Simulation summary

Sr<sub>3</sub>WN<sub>4</sub> [Pmn2<sub>1</sub>]; DFT (r2SCAN); highest polar LO phonon frequency 886 cm⁻¹